We ran DFT (LDA) on In5NP4 (Cm) and found that its calculated highest occupied to lowest unoccupied eigenvalue gap is 0.000 eV.
We ran DFT-HSE06 on Co_Rh in F6 In1 Rh1 (R3̄) (1-in-4 replacement) and found that its calculated highest occupied to lowest unoccupied eigenvalue gap is 1.447 eV, its net μ_spin per cell is 4 Bohr magnetons and its highest spin magnetic moment among all atomic sites is 3.336 Bohr magnetons.
When Ga5 In3 Sb8 (P4̄m2) is calculated with TM, the calculated highest occupied to lowest unoccupied eigenvalue gap is 0.000 eV.
We ran r2SCAN+rVV10 on Pb_Hg in stannite Cu₂HgSiTe₄ (I4̄2m) (1-in-4 replacement) and found that its calculated highest occupied to lowest unoccupied eigenvalue gap is 0.000 eV.
When S_P (site 2 of 5) in As1 In6 P5 (Pm) (1-in-10 replacement) is calculated with WC, the calculated highest occupied to lowest unoccupied eigenvalue gap is 0.000 eV.
We ran HSE12 on Ti3Al (P63/mmc) and found that its calculated highest occupied to lowest unoccupied eigenvalue gap is 0.000 eV.
We ran GAM on V_Zn⁰ in K1 Sb1 Zn1 (P6̄m2) (24 atoms per supercell) and found that its calculated highest occupied to lowest unoccupied eigenvalue gap is 0.000 eV.
When Sn_Sb (next to 4 Al) in Al3 In1 P2 Sb2 (R3m) (1-in-8 replacement) is calculated with DFT-PBEsol (remark: doubtful: the moment doesn't fit the electron count, so bands are partly filled on this k-mesh), the calculated highest occupied to lowest unoccupied eigenvalue gap is 0.000 eV.
When Fe substituting for Ge in ilmenite-type ZnGeO3 (R-3) (1 in 8) is calculated with rSCAN, the calculated highest occupied to lowest unoccupied eigenvalue gap is 0.873 eV.
When F substituting for O (6-fold site) in Na4NpO5 (I4/m) (1 in 15) is calculated with DD-RSH-CAM, the calculated highest occupied to lowest unoccupied eigenvalue gap is 0.000 eV, the net μ_spin per cell is 4 Bohr magnetons and the highest spin magnetic moment among all atomic sites is 1.856 Bohr magnetons.
We ran HSE06+D3(BJ) on Sn_In (site 4 of 8) in In4 S1 Se2 Te1 (Pm) (1-in-16 replacement) and found that its calculated highest occupied to lowest unoccupied eigenvalue gap is 0.000 eV.
We ran DFT-PBEsol on Ir_Si in C1 N4 Si2 (Aea2) (12.5% Ir-doped) and found that its calculated highest occupied to lowest unoccupied eigenvalue gap is 0.314 eV.
We ran DFT-PBEsol on Nᵢ⁰ in In1 N3 Sc2 (Pmmm) (24 atoms per supercell) (remark: doubtful: the moment doesn't fit the electron count, so bands are partly filled on this k-mesh) and found that its calculated highest occupied to lowest unoccupied eigenvalue gap is 0.000 eV.
When Sn_Bi in As1 Au2 Bi1 Cs4 (Amm2) (1-in-4 replacement) is calculated with r2SCAN+D3(BJ)-ATM, the calculated highest occupied to lowest unoccupied eigenvalue gap is 0.431 eV.
We ran DFT-PBEsol on Au substituting for Tl (site 1 of 2) in KTl (P63/mmc) (1 in 16) (remark: doubtful: the moment doesn't fit the electron count, so bands are partly filled on this k-mesh) and found that its calculated highest occupied to lowest unoccupied eigenvalue gap is 0.000 eV.
We ran DFT-r2SCAN on Re substituting for Mo (site 2 of 2) in beta′-MoO3 (P21/c) (1 in 8) and found that its calculated highest occupied to lowest unoccupied eigenvalue gap is 0.000 eV.
When In2Ta2CO7 (P1) (far pair) is calculated with LC-ωPBE, the calculated highest occupied to lowest unoccupied eigenvalue gap is 6.234 eV.
We ran DFT-HSE06 on In substituting for Zn in Ba3Zn2P4 (C2/m) (1 in 8) and found that its calculated highest occupied to lowest unoccupied eigenvalue gap is 0.000 eV.
We ran DFT-HSE06 on Re_Si (site 2 of 3) in orthorhombic BaSi₂ (1-in-16 replacement) (remark: doubtful: the moment doesn't fit the electron count, so bands are partly filled on this k-mesh) and found that its calculated highest occupied to lowest unoccupied eigenvalue gap is 0.000 eV, its net μ_spin per cell is 1.5 Bohr magnetons and its highest spin magnetic moment among all atomic sites is 1.044 Bohr magnetons.
When a neutral Sb-on-Sc antisite (12-fold site) in Sc6WSb2 (P31m) (27-atom cell) is calculated with DFT-r2SCAN, the calculated highest occupied to lowest unoccupied eigenvalue gap is 0.000 eV.
When V_Ga⁰ (site 4 of 7) in Al1 As7 Ga7 Sb1 (R3m) (48 atoms per supercell) is calculated with r2SCAN+rVV10, the calculated highest occupied to lowest unoccupied eigenvalue gap is 0.000 eV.
We ran N12 on Ge_Al (4-fold site) in brownmillerite Ca₂Al₂O₅ (1-in-8 replacement) and found that its calculated highest occupied to lowest unoccupied eigenvalue gap is 0.211 eV.
When Si_Mg in Ge1 Mg1 P2 (I4̄2d) (1-in-8 replacement) is calculated with DFT-HSE06, the calculated highest occupied to lowest unoccupied eigenvalue gap is 0.000 eV.
When P_N⁰ in As1 In4 N1 P2 (Amm2) (32 atoms per supercell) is calculated with DFT-HSE06, the calculated highest occupied to lowest unoccupied eigenvalue gap is 0.043 eV.
When V_Br⁰ in Br2 I1 K1 (R3̄m) (28 atoms per supercell) is calculated with RS-DDH, the calculated highest occupied to lowest unoccupied eigenvalue gap is 3.159 eV, the net μ_spin per cell is 1 Bohr magnetons and the highest spin magnetic moment among all atomic sites is 0.431 Bohr magnetons.
When Zn substituting for Al (site 2 of 5) in GaAl5As4Sb2 (P3m1) (1 in 20) is calculated with DFT (LDA), the calculated highest occupied to lowest unoccupied eigenvalue gap is 0.000 eV.
We ran PBE0-1/3 on Hf1 Mg1 O6 V2 (R3) and found that its calculated highest occupied to lowest unoccupied eigenvalue gap is 4.405 eV and its highest spin magnetic moment among all atomic sites is 1.677 Bohr magnetons.
When Rh substituting for Ga (site 2 of 2) in CaGa4O7 (C2/c) (1 in 8) is calculated with HISS, the calculated highest occupied to lowest unoccupied eigenvalue gap is 3.455 eV.
When Pd substituting for Mg in chalcopyrite MgSiAs2 (I-42d) (1 in 16) is calculated with DFT-HSE06, the calculated highest occupied to lowest unoccupied eigenvalue gap is 1.064 eV.
We ran optB88-vdW on As_N (site 2 of 2) in anti-bixbyite Zn₃N₂ (1-in-16 replacement) and found that its calculated highest occupied to lowest unoccupied eigenvalue gap is 0.000 eV.
When As_Ge (next to 4 Si) in Ge1 Si3 (Pm) (1-in-8 replacement) is calculated with TM, the calculated highest occupied to lowest unoccupied eigenvalue gap is 0.000 eV.
When Cl_O (4-fold site) in O3 V1 Zn1 (Cmcm) (1-in-18 replacement) is calculated with DD-PBE0, the calculated highest occupied to lowest unoccupied eigenvalue gap is 1.151 eV, the net μ_spin per cell is 7 Bohr magnetons and the highest spin magnetic moment among all atomic sites is 1.713 Bohr magnetons.